Calculated properties

r²SCAN+rVV10 gives a freestanding Hf0.5Zr0.5O2 membrane with (-101) faces and 8 cation layers, derived from the monoclinic P21/c polymorph (alternating Hf and Zr planes, 3 H2O adsorbed per 35 Å² cell on each surface) (remark: not checked against measurements) a mean bond length of OH bound to 3 cations (at the surface) of 2.31 Å, a mean Bader charge of OH bound to 3 cations (at the surface) of -0.71 e, a mean bond length of H2O bound to 1 cation (at the surface) of 2.26 Å and a mean Bader charge of H2O bound to 1 cation (at the surface) of -0.02 e.